When the point defect C_N (next to 6 Ta) in hexagonal Ta2W3N5 in #187 (20% C substitution) is calculated with PBEsol, the density of states within about 0.4 eV of the Fermi level is 0.395 states/eV per atom.